Relaxed structures from a DFT study of a neutral N atom on P's site in clean InP(110)

They can include metastable forms and reference structures, such as a clean host or a free molecule. Learned potentials proposed many of the starting structures, and made any amorphous part.

A slab (H12In54NP53), relaxed in r2SCAN+rVV10 with the first 24 atoms held:
120
Lattice="12.4857 0 0 0 11.7716 0 0 0 30" pbc="T T F"
H 0 1.01 6
H 4.162 1.01 6
H 8.324 1.01 6
H 0 6.896 6
H 4.162 6.896 6
H 8.324 6.896 6
H 2.081 3.589 6.261
H 6.243 3.589 6.261
H 10.405 3.589 6.261
H 2.081 9.475 6.261
H 6.243 9.475 6.261
H 10.405 9.475 6.261
In 0 0 7.429
In 4.162 0 7.429
In 8.324 0 7.429
P 2.081 4.414 7.429
P 6.243 4.414 7.429
P 10.405 4.414 7.429
In 0 5.886 7.429
In 4.162 5.886 7.429
In 8.324 5.886 7.429
P 2.081 10.3 7.429
P 6.243 10.3 7.429
P 10.405 10.3 7.429
P -0.001 1.381 9.542
P 4.162 1.381 9.542
P 8.324 1.381 9.542
In 2.081 2.852 9.462
In 6.243 2.854 9.465
In 10.404 2.854 9.465
P 0 7.269 9.541
P 4.162 7.269 9.541
P 8.324 7.267 9.543
In 2.081 8.74 9.465
In 6.243 8.74 9.466
In 10.404 8.741 9.466
P 2.081 4.318 11.556
P 6.243 4.317 11.564
P 10.404 4.317 11.564
In -0.001 5.788 11.604
In 4.162 5.788 11.604
In 8.324 5.788 11.608
P 2.081 10.203 11.563
P 6.244 10.202 11.566
P 10.404 10.202 11.566
In 4.163 11.673 11.607
In 8.324 11.674 11.608
In 12.484 11.673 11.607
In 2.081 2.849 13.642
P 4.163 1.38 13.675
P 8.324 1.381 13.677
P 12.484 1.38 13.675
In 6.244 2.853 13.657
In 10.404 2.853 13.656
P -0.001 7.266 13.673
P 4.163 7.266 13.673
P 8.324 7.264 13.679
In 2.081 8.735 13.652
In 6.244 8.736 13.658
In 10.404 8.736 13.658
P 2.081 4.318 15.726
P 6.245 4.317 15.749
P 10.402 4.317 15.749
In -0.001 5.788 15.744
In 4.163 5.788 15.744
P 2.081 10.205 15.74
In 4.165 11.672 15.746
In 8.324 11.676 15.749
In 12.482 11.672 15.746
In 8.324 5.794 15.756
P 6.246 10.201 15.75
P 10.402 10.201 15.75
P 4.165 1.38 17.817
P 8.324 1.376 17.827
P 12.483 1.381 17.817
In 2.081 2.851 17.811
In 6.244 2.854 17.843
In 10.403 2.854 17.843
P 4.163 7.276 17.811
P 8.324 7.273 17.832
P 12.484 7.276 17.811
In 2.081 8.746 17.835
In 6.242 8.749 17.853
In 10.405 8.749 17.853
P 2.081 4.3 19.892
P 6.236 4.306 19.938
P 10.412 4.306 19.938
In 0.01 5.796 19.87
In 4.151 5.797 19.87
In 8.324 5.781 19.889
P 2.081 10.2 19.93
In 0.002 11.682 19.887
In 4.16 11.682 19.887
In 8.324 11.659 19.887
P 6.235 10.181 19.967
P 10.412 10.181 19.967
P 0.012 1.395 21.994
P 4.15 1.395 21.993
P 8.324 1.388 21.975
P 8.324 7.247 21.998
P 0.02 7.255 21.984
P 4.141 7.255 21.984
In 2.081 2.886 22.061
In 6.239 2.853 22.073
In 10.408 2.853 22.073
In 2.081 8.748 22.06
In 6.233 8.713 22.109
In 10.414 8.713 22.109
In 0.189 5.257 23.549
In 3.973 5.257 23.549
N 2.081 4.359 23.612
In 0 11.258 23.641
In 4.162 11.258 23.641
In 8.324 11.264 23.636
In 8.324 5.353 23.678
P 6.153 4.139 24.288
P 10.495 4.139 24.288
P 2.081 10.02 24.294
P 6.245 10.031 24.311
P 10.403 10.031 24.311

A slab (H12In54NP53), relaxed in r2SCAN+rVV10 with the first 24 atoms held:
120
Lattice="12.4857 0 0 0 11.7716 0 0 0 30" pbc="T T F"
H 0 1.01 6
H 4.162 1.01 6
H 8.324 1.01 6
H 0 6.896 6
H 4.162 6.896 6
H 8.324 6.896 6
H 2.081 3.589 6.261
H 6.243 3.589 6.261
H 10.405 3.589 6.261
H 2.081 9.475 6.261
H 6.243 9.475 6.261
H 10.405 9.475 6.261
In 0 0 7.429
In 4.162 0 7.429
In 8.324 0 7.429
P 2.081 4.414 7.429
P 6.243 4.414 7.429
P 10.405 4.414 7.429
In 0 5.886 7.429
In 4.162 5.886 7.429
In 8.324 5.886 7.429
P 2.081 10.3 7.429
P 6.243 10.3 7.429
P 10.405 10.3 7.429
P 0.001 1.381 9.543
P 4.162 1.382 9.541
P 8.323 1.381 9.543
In 2.081 2.855 9.466
In 6.243 2.855 9.466
In 10.405 2.853 9.464
P -0.001 7.268 9.54
P 4.162 7.265 9.545
P 8.324 7.268 9.54
In 2.082 8.738 9.462
In 6.242 8.738 9.462
In 10.405 8.741 9.465
P 2.08 4.319 11.564
P 6.244 4.319 11.564
P 10.405 4.315 11.564
In 4.162 5.788 11.614
In 8.326 5.788 11.603
In 12.483 5.788 11.603
P 2.081 10.2 11.559
P 6.243 10.2 11.559
P 10.405 10.205 11.562
In 0.002 11.673 11.609
In 4.162 11.671 11.604
In 8.322 11.674 11.609
In 2.079 8.73 13.645
In 6.244 8.73 13.645
P 0.001 1.381 13.678
P 4.162 1.381 13.669
P 8.323 1.381 13.678
In 10.405 2.849 13.655
In 2.081 2.851 13.654
In 6.242 2.851 13.654
P 4.162 7.261 13.691
P 8.33 7.265 13.672
P 12.479 7.264 13.672
In 10.405 8.747 13.656
P 2.078 4.318 15.744
P 6.246 4.318 15.744
In 8.333 5.781 15.739
In 12.476 5.78 15.739
P 2.079 10.208 15.724
P 6.244 10.208 15.724
P 10.405 10.219 15.745
In 4.162 11.677 15.741
P 10.405 4.291 15.76
In 4.162 5.781 15.768
In 0.006 11.687 15.759
In 8.317 11.687 15.759
P 4.162 1.39 17.809
P 8.29 1.378 17.85
P 4.162 7.285 17.831
P 8.328 7.26 17.805
P 12.482 7.26 17.805
In 2.075 8.745 17.807
In 6.249 8.745 17.807
In 10.405 8.74 17.828
P 0.034 1.378 17.85
In 10.405 2.812 17.855
In 2.102 2.889 17.859
In 6.221 2.888 17.859
In 8.335 5.749 19.851
In 12.475 5.749 19.851
P 2.121 10.14 19.93
P 6.203 10.14 19.93
P 10.405 10.211 19.911
In 0.037 11.652 19.911
In 4.162 11.675 19.861
In 8.287 11.652 19.911
P 2.125 4.349 19.957
P 6.199 4.349 19.957
P 10.405 4.25 19.952
In 4.162 5.95 19.988
N 4.162 7.263 21.803
P 0.053 7.282 21.892
P 8.27 7.282 21.892
P 0.037 1.356 22.024
P 4.162 1.38 21.975
P 8.287 1.356 22.024
In 2.33 8.532 21.963
In 5.994 8.532 21.963
In 10.404 8.714 22.002
In 10.405 2.798 22.112
In 2.099 2.889 22.096
In 6.225 2.889 22.096
In 4.162 5.698 23.309
In 8.34 5.414 23.569
In 12.47 5.414 23.569
In 0.047 11.11 23.561
In 8.277 11.11 23.561
In 4.162 11.202 23.568
P 2.183 4.381 24.181
P 6.142 4.38 24.181
P 2.149 9.848 24.174
P 6.175 9.848 24.174
P 10.405 9.951 24.243
P 10.405 4.176 24.279

A slab (H12In54NP53), relaxed in r2SCAN+rVV10 with the first 24 atoms held:
120
Lattice="12.4857 0 0 0 11.7716 0 0 0 30" pbc="T T F"
H 0 1.01 6
H 4.162 1.01 6
H 8.324 1.01 6
H 0 6.896 6
H 4.162 6.896 6
H 8.324 6.896 6
H 2.081 3.589 6.261
H 6.243 3.589 6.261
H 10.405 3.589 6.261
H 2.081 9.475 6.261
H 6.243 9.475 6.261
H 10.405 9.475 6.261
In 0 0 7.429
In 4.162 0 7.429
In 8.324 0 7.429
P 2.081 4.414 7.429
P 6.243 4.414 7.429
P 10.405 4.414 7.429
In 0 5.886 7.429
In 4.162 5.886 7.429
In 8.324 5.886 7.429
P 2.081 10.3 7.429
P 6.243 10.3 7.429
P 10.405 10.3 7.429
P 0 1.386 9.54
P 4.162 1.386 9.54
P 8.324 1.382 9.54
In 2.081 2.86 9.476
In 6.244 2.856 9.465
In 10.403 2.856 9.464
P 0.001 7.264 9.542
P 4.161 7.264 9.542
P 8.324 7.27 9.54
In 2.081 8.737 9.462
In 6.241 8.738 9.464
In 10.406 8.739 9.464
P 2.081 4.309 11.592
P 6.248 4.316 11.565
P 10.399 4.316 11.564
In 0 5.782 11.605
In 4.162 5.781 11.605
In 8.324 5.798 11.608
P 2.081 10.204 11.556
P 6.24 10.204 11.56
P 10.408 10.204 11.561
In 0.002 11.675 11.601
In 4.16 11.675 11.601
In 8.324 11.67 11.601
In 6.251 2.84 13.649
In 10.397 2.84 13.649
In 2.081 8.742 13.647
P -0.001 1.38 13.67
P 4.163 1.38 13.67
P 8.324 1.355 13.681
In 2.081 2.846 13.698
P 0.001 7.27 13.664
P 4.16 7.27 13.664
P 8.324 7.285 13.673
In 10.413 8.75 13.659
In 6.234 8.75 13.659
P 6.24 4.311 15.73
P 10.407 4.311 15.73
In 0.006 5.783 15.722
In 4.156 5.783 15.721
In 8.324 5.774 15.721
P 2.081 10.208 15.738
P 2.081 4.312 15.802
P 6.209 10.197 15.767
P 10.438 10.197 15.767
In 8.324 11.635 15.751
In 0.022 11.709 15.761
In 4.139 11.709 15.76
P 0.046 1.449 17.825
P 4.115 1.449 17.825
P 8.324 1.377 17.794
In 6.244 2.848 17.826
In 10.404 2.848 17.827
P 0.041 7.197 17.829
P 4.121 7.197 17.829
P 8.324 7.25 17.79
In 2.081 8.723 17.811
In 6.213 8.68 17.834
In 10.434 8.68 17.834
In 2.081 3.023 18.036
N 2.081 4.326 19.84
In 0.238 5.606 19.83
In 3.924 5.606 19.83
In 4.168 11.66 19.819
In 8.324 11.651 19.838
In 12.48 11.66 19.819
P 6.185 4.315 19.904
P 10.463 4.315 19.905
In 8.324 5.777 19.852
P 2.081 10.179 19.902
P 6.239 10.17 19.89
P 10.409 10.17 19.89
In 2.081 3.042 21.69
P 0.043 1.458 21.837
P 4.119 1.458 21.837
P 8.324 1.376 21.923
P 0.044 7.205 21.87
P 4.118 7.205 21.87
P 8.324 7.26 21.944
In 6.244 2.849 22.024
In 10.403 2.849 22.024
In 2.081 8.732 22.05
In 6.204 8.696 22.002
In 10.443 8.696 22.002
In 8.324 11.22 23.547
In 0.04 11.342 23.514
In 4.123 11.342 23.514
In 4.176 5.361 23.576
In 8.325 5.36 23.601
In 12.472 5.361 23.576
P 2.081 4.071 24.047
P 2.081 10.076 24.23
P 6.187 10.055 24.18
P 10.461 10.055 24.18
P 6.244 4.12 24.259
P 10.405 4.12 24.26

A slab (H12In54NP53), relaxed in r2SCAN+rVV10 with the first 24 atoms held:
120
Lattice="12.4857 0 0 0 11.7716 0 0 0 30" pbc="T T F"
H 0 1.01 6
H 4.162 1.01 6
H 8.324 1.01 6
H 0 6.896 6
H 4.162 6.896 6
H 8.324 6.896 6
H 2.081 3.589 6.261
H 6.243 3.589 6.261
H 10.405 3.589 6.261
H 2.081 9.475 6.261
H 6.243 9.475 6.261
H 10.405 9.475 6.261
In 0 0 7.429
In 4.162 0 7.429
In 8.324 0 7.429
P 2.081 4.414 7.429
P 6.243 4.414 7.429
P 10.405 4.414 7.429
In 0 5.886 7.429
In 4.162 5.886 7.429
In 8.324 5.886 7.429
P 2.081 10.3 7.429
P 6.243 10.3 7.429
P 10.405 10.3 7.429
P 0.003 1.385 9.539
P 4.162 1.385 9.536
P 8.321 1.384 9.539
In 2.083 2.856 9.465
In 6.241 2.856 9.465
In 10.404 2.851 9.46
P 8.327 7.267 9.541
P 12.482 7.267 9.541
In 2.083 8.733 9.461
In 6.24 8.733 9.46
In 10.404 8.746 9.467
P 4.162 7.256 9.561
P 2.081 4.318 11.563
P 6.243 4.318 11.563
P 10.405 4.292 11.569
In 4.162 5.785 11.648
In 8.331 5.777 11.6
In 12.478 5.777 11.599
P 2.083 10.205 11.551
P 6.241 10.205 11.551
P 10.405 10.222 11.559
In 0.01 11.685 11.608
In 4.162 11.678 11.598
In 8.314 11.685 11.608
In 2.087 8.73 13.629
In 6.236 8.731 13.63
In 10.405 8.724 13.625
P 0.036 1.373 13.694
P 4.162 1.385 13.664
P 8.288 1.373 13.694
In 10.405 2.807 13.655
In 2.104 2.886 13.673
In 6.219 2.886 13.673
P 0.001 7.261 13.656
P 4.162 7.262 13.733
P 8.322 7.261 13.656
P 10.405 4.304 15.718
In 8.327 5.776 15.725
In 12.483 5.776 15.726
P 10.405 10.188 15.713
In 0.033 11.614 15.739
In 8.29 11.613 15.738
In 4.162 11.653 15.711
P 2.129 4.385 15.756
P 6.195 4.385 15.756
P 2.124 10.127 15.758
P 6.199 10.127 15.758
In 4.162 5.965 15.95
P 0.012 1.367 17.768
P 4.162 1.376 17.769
P 8.312 1.367 17.767
In 10.405 2.824 17.795
In 2.082 2.852 17.79
In 6.242 2.851 17.79
P 0.059 7.277 17.773
N 4.162 7.263 17.762
P 8.264 7.277 17.773
In 2.323 8.547 17.79
In 6.001 8.547 17.79
In 10.405 8.72 17.796
In 4.162 5.956 19.56
P 2.129 4.376 19.823
P 6.194 4.376 19.823
In 8.328 5.78 19.814
In 12.482 5.781 19.814
P 2.124 10.107 19.833
P 6.2 10.107 19.832
In 0.034 11.605 19.783
In 4.162 11.647 19.815
In 8.291 11.606 19.782
P 10.405 4.294 19.874
P 10.405 10.169 19.886
P 0.036 1.382 21.843
P 8.287 1.382 21.843
P 4.162 7.276 21.777
P 4.162 1.386 21.881
P 8.326 7.263 21.915
P 12.483 7.263 21.915
In 10.404 2.814 21.984
In 2.105 2.893 21.959
In 6.219 2.893 21.958
In 2.086 8.737 22.016
In 6.238 8.738 22.016
In 10.404 8.737 22.037
In 4.163 5.389 23.459
In 0.017 11.29 23.543
In 8.308 11.29 23.543
In 8.331 5.352 23.554
In 12.48 5.352 23.554
In 4.162 11.277 23.558
P 2.103 4.149 24.192
P 6.223 4.149 24.192
P 10.405 4.094 24.209
P 2.084 10.037 24.224
P 6.24 10.037 24.224
P 10.405 10.083 24.219

A slab (H12In54NP53), relaxed in r2SCAN+rVV10 with the first 24 atoms held:
120
Lattice="12.4857 0 0 0 11.7716 0 0 0 30" pbc="T T F"
H 0 1.01 6
H 4.162 1.01 6
H 8.324 1.01 6
H 0 6.896 6
H 4.162 6.896 6
H 8.324 6.896 6
H 2.081 3.589 6.261
H 6.243 3.589 6.261
H 10.405 3.589 6.261
H 2.081 9.475 6.261
H 6.243 9.475 6.261
H 10.405 9.475 6.261
In 0 0 7.429
In 4.162 0 7.429
In 8.324 0 7.429
P 2.081 4.414 7.429
P 6.243 4.414 7.429
P 10.405 4.414 7.429
In 0 5.886 7.429
In 4.162 5.886 7.429
In 8.324 5.886 7.429
P 2.081 10.3 7.429
P 6.243 10.3 7.429
P 10.405 10.3 7.429
In 2.093 8.73 9.448
In 6.231 8.73 9.448
In 10.405 8.723 9.446
P 4.162 1.384 9.538
In 10.404 2.822 9.454
In 2.103 2.883 9.483
In 6.22 2.883 9.483
P 0.004 7.265 9.533
P 8.319 7.265 9.533
P 0.03 1.375 9.554
P 8.293 1.375 9.554
P 4.162 7.254 9.576
P 10.405 4.302 11.536
P 10.405 10.192 11.533
P 2.128 4.381 11.574
P 6.195 4.381 11.574
In 8.327 5.771 11.588
In 12.483 5.772 11.588
P 2.125 10.128 11.58
P 6.199 10.127 11.58
In 0.034 11.615 11.595
In 8.29 11.616 11.595
In 4.162 11.653 11.579
In 4.162 5.958 11.794
P 0.013 1.364 13.625
P 4.162 1.375 13.632
P 8.31 1.365 13.625
In 2.082 2.849 13.607
In 6.241 2.849 13.607
In 10.405 2.817 13.608
P 0.059 7.273 13.629
N 4.162 7.257 13.608
P 8.265 7.274 13.628
In 2.322 8.541 13.606
In 6.001 8.541 13.606
In 10.405 8.716 13.608
In 4.162 5.961 15.424
P 2.128 4.386 15.635
P 6.196 4.386 15.635
P 2.125 10.124 15.636
P 6.198 10.124 15.636
P 10.405 4.304 15.679
In 8.327 5.777 15.676
In 12.482 5.777 15.676
P 10.405 10.187 15.686
In 0.034 11.611 15.654
In 8.29 11.611 15.654
In 4.162 11.651 15.687
P 4.162 7.264 17.641
P 0.035 1.375 17.697
P 4.162 1.386 17.732
P 8.288 1.375 17.697
In 10.404 2.811 17.746
In 2.104 2.889 17.723
In 6.219 2.889 17.722
P 0.001 7.263 17.744
P 8.322 7.263 17.744
In 2.088 8.734 17.769
In 6.235 8.733 17.769
In 10.405 8.729 17.78
In 4.162 5.776 19.713
P 2.081 4.299 19.843
P 6.242 4.299 19.842
P 10.405 4.272 19.845
In 8.332 5.771 19.791
In 12.478 5.771 19.791
In 0.011 11.688 19.779
In 4.162 11.68 19.795
In 8.313 11.688 19.779
P 2.082 10.194 19.852
P 6.241 10.194 19.852
P 10.405 10.213 19.85
P 4.162 7.269 21.811
P 0.005 1.386 21.882
P 4.162 1.383 21.892
P 8.319 1.386 21.882
P 8.33 7.271 21.874
P 12.479 7.271 21.874
In 2.084 2.862 21.993
In 6.24 2.862 21.992
In 10.404 2.853 22.003
In 2.081 8.738 21.984
In 6.242 8.738 21.984
In 10.404 8.756 21.988
In 4.163 5.398 23.504
In 8.328 5.387 23.545
In 12.483 5.387 23.545
In 0.005 11.261 23.543
In 4.162 11.256 23.548
In 8.32 11.261 23.544
P 10.405 4.148 24.215
P 2.089 4.164 24.2
P 6.236 4.164 24.2
P 2.082 10.015 24.207
P 6.242 10.015 24.207
P 10.405 10.033 24.212
